Calculated properties

According to RPBE//rev-vdW-DF2, loss of CO from adsorbed Ru(CO)₅, giving Ru(CO)₄* and CO*, on Al-terminated RuAl(100) already carrying 6.2 CO per nm² (simulation cell of 1.61 nm² in the surface plane) (remark: the top lies below the separated reactants or products) has a ΔETS relative to the clean surface (gas-phase reference for both) of 0.77 eV.
At the rev-vdW-DF2 level, the reaction SiH₃CH₃* → SiH₂CH₃* + H* on Ni-terminated δ-Ni₂Si(100) (axes b < a < c) precovered with 2.9 PF₃ per nm² (simulation cell of 1.05 nm² in the surface plane) (remark: the layer rearranges into a higher form than its reference, and a lower one may exist) shows a TS Si···H distance (bond cleavage) of 2.17 Å, a magnitude of the TS imaginary frequency with the slab atoms held fixed of 473 cm-1, a Bader charge on the adsorbate in the transition state (net) of 0.14 e and a ZPE(TS) − ZPE(reactant state) of -0.04 eV.
According to r²SCAN+rVV10, the reaction O-H* + MnCp2 → O-Mn(C5H5)* + CpH (first ligand exchange) on SiO₂(101) surface (α-cristobalite) bearing 4.9 OH/nm² as single silanols (1.63 nm² slab cell) has a zero-point energy correction to the activation energy from the adsorbed state of -0.19 eV, a zero-point vibrational contribution to the energy of the activated complex, relative to the separated reactants of -0.11 eV, a zero-point energy correction to the adsorption energy before reaction of 0.07 eV and a zero-point correction to ΔE_rxn, from the separated reactants to the separated products of -0.01 eV.
According to B2GP-PLYP-D3(BJ)//ωB97X-D3(BJ), the gas-phase dissociative ionization e⁻ + NbCl4(OSiMe3) → NbCl4 + OSiMe3⁺ (rearranged) + 2 e⁻ (remark: not checked against measurements) has a thermochemical threshold Eth(0 K) of 10.23 eV.
According to r²SCAN on HSE06 geometries, a substitutional S atom complexed with a single vacancy (SC–VC) in diamond (carbon) (charge -1, spin 1/2, about D3d symmetry, nucleus: C with 4 C at 1.54 to 1.55 Å, 5.67 Å from the atom with the most spin, mean of 6 alike) (remark: in a test radical the isotropic part was over 25% off the all-electron value) has an A_iso(¹³C) of 6.34 MHz and a dipolar ¹³C hyperfine coupling constant T (A∥ = a_iso + 2T) of 0.55 MHz.
According to HSE06 ΔSCF on r²SCAN+rVV10 geometries, a C atom (bonded to H, 2 C and Zr; one of 5 alike) of intact adsorbed ZrCp(NMe2)3 on monoclinic HfO₂ (-111) surface after fluorination (18.3 × 10¹⁴ F atoms/cm²) (surface coverage 0.76 nm⁻²) (remark: its lab check passed, but had no case like this; the surface is metastable, as it has a lower form; partly dissociated, with a bond stretched by over 18%; a bond of the surface opens) has an EB(C 1s) (adsorbate-free surface E_vac = 0, calibrated to one experimental line) of 291.26 eV.
According to PBE0-D3(BJ)//ωB97X-D3(BJ), the gas-phase oxidative addition WCp2 + Cl2 → WCp2Cl2 (remark: the same calculation in ωB97M-V missed its lab check on activation energies; strong spin-orbit coupling is left out) has a TS enthalpy relative to isolated reactants (triplet surface, T = 298 K) of -10.4 kJ/mol.
At the DD-PBE0 on HSE06 geometries level, a Mg-on-In substitution complexed with a Mo-on-In substitution (MgIn–MoIn) in bixbyite indium oxide (charge +1, spin 1/2, on the In site with 6 O at a mean 2.18 Å and the In site with 6 O at a mean 2.19 Å, about C1 symmetry, nucleus: In with 6 O at 2.10 to 2.39 Å, 3.39 Å from the atom with the most spin) (remark: rough, as it's sensitive to the k-mesh; the isotropic part lacks core polarization) shows a ¹¹⁵In isotropic hyperfine constant of 58.4 MHz and a b(¹¹⁵In) (A∥ = a + 2b) of 0.89 MHz.
At the harmonic transition-state theory on optB88-vdW//rev-vdW-DF2 level, the reaction HCOOH* → CHOH* + O* on Ru(0001) precovered with 0.6 p-cymene per nm² (1.59 nm² cell, cymene: p-cymene) (remark: the same calculation in rev-vdW-DF2 missed its lab check on clean surfaces' barriers) shows a log10(kf/s⁻¹) at 200 °C of 6.5, a log10(kf/s⁻¹) at 300 °C of 7.5 and a log10(kf/s⁻¹) at 400 °C of 8.2.
At the transition-state theory on ωB97M-V//r²SCAN+rVV10 with a CCSD(T) cluster correction level, the etch step (*Ge)3GeF + H2O(g) → (*Ge)3Ge(OH) + HF(g) (H2O replacing F) on Ge(111) terminated with one F per outermost Ge atom (lateral cell area of 1.25 nm²) (remark: r2SCAN+rVV10 missed its lab check on barriers) shows a log10 of the rate of passing over the activation barrier in s⁻¹ per available site, gas reactant at 1 Torr, 25 °C of -3.2, a log10 of the rate of passing over the activation barrier in s⁻¹ per available site, gas reactant at 1 Torr, 250 °C of -1.1, a log10 of the rate of passing over the activation barrier in s⁻¹ per available site, gas reactant at 1 Torr, 600 °C of 0.2, a log10 k (k in s⁻¹) at 25 °C, starting from the adsorbed state of -1.3, a log10 k (k in s⁻¹) at 250 °C, starting from the adsorbed state of 4.3 and a log10 k (k in s⁻¹) at 600 °C, starting from the adsorbed state of 7.3.
According to rev-vdW-DF2, solid C15H39N4SbSi3 (SMILES C[Si](C)(C)[N]1CCN2CC[N]([Si](C)(C)C)[Sb]1[N]([Si](C)(C)C)CC2) (molecular crystal, SG R-3, 2 f.u./primitive cell) (remark: this method missed its lab check on differences between like compounds; this functional's sublimation energies depend on the pseudopotentials) has a sublimation energy excluding zero-point and thermal contributions of 136.4 kJ/mol, an enthalpy change on sublimation at 298 K of 132.6 kJ/mol, an intermolecular cohesive energy (molecules fixed in their crystal conformation) of 141.2 kJ/mol and a negative of the monomer deformation energy in the crystal (−E_def) of -4.8 kJ/mol.
According to rev-vdW-DF2, the CH₂CCHCCH* → CH₂CCHCC* + H* step on the (001) face of Al/Cu-terminated η2-CuAl, indexed with b < c < a (remark: not checked against measurements) has a reaction energy with each species adsorbed separately of 0.19 eV.